aqueous cleavage of the Si-O bond of Si(OH)3-OB(OH)3⁻ (a cluster model of borosilicate glass) by HF with H3PO4, explicit solvation by 3 extra waters, 1 molar etchant in preassociated form, associative channel by ωB97M-V/SMD//B3LYP-D4 (remark: this method missed its lab check; in ωB97M-V/SMD it lies below a neighboring minimum, so is no barrier from that side) → TS2 free energy referenced to the free reactants (H-transfer step, T = 25 °C) 4.9 kJ/mol
an adlayer of atomic Cl on Al-terminated D023-ZrAl3(110), 1.47 nm² cell by RPBE//rev-vdW-DF2 (remark: not checked against measurements) → integral formation energy per adsorbate at 0.7 nm⁻², referred to gaseous Cl<sub>2</sub> -2.43 eV, integral formation energy per adsorbate at 2.7 nm⁻², referred to gaseous Cl<sub>2</sub> -2.33 eV, integral formation energy per adsorbate at 4.1 nm⁻², referred to gaseous Cl<sub>2</sub> -2.21 eV, integral formation energy per adsorbate at 5.4 nm⁻², referred to gaseous Cl<sub>2</sub> -2.09 eV, integral formation energy per adsorbate at 6.8 nm⁻², referred to gaseous Cl<sub>2</sub> -2.04 eV, integral formation energy per adsorbate at 8.2 nm⁻², referred to gaseous Cl<sub>2</sub> -1.93 eV
amorphous indium gallium oxide with an atomic In:Ga ratio of 1:1, O atom (bonded to 2 In and 2 Ga; to 2 In and 1 Ga without the defect; 3.39 Å from the defect) at an O vacancy (charge +2; the missing O was bonded to 1 In and 2 Ga; nearest metals Ga at 1.8 Å, In at 1.9 Å, Ga at 2.9 Å, Ga at 3.2 Å and In at 3.7 Å) by HSE06 on r2SCAN geometries (remark: such values missed their lab check; a learned potential made the glass) → ¹⁷O NMR quadrupolar coupling parameter C_Q 2.49 MHz
dehydrated a-SiO<sub>2</sub> surface carrying free OH groups (1.4 per nm²) alongside strained, exposed Si atoms, N atom (bonded to 2 C and Si; one of 2 alike) of intact adsorbed SiH(NMe2)3, surface coverage 0.69 nm⁻² by r2SCAN ΔSCF on r2SCAN+rVV10 geometries (remark: its lab check passed, but had no case like this; one small patch, and a learned potential made the glass; the surface is metastable, as it has a lower form; at best metastable, as a reacted form is lower) → E<sub>B</sub>(N 1s) (adsorbate-free surface E<sub>vac</sub> = 0, calibrated to one experimental line) 404.73 eV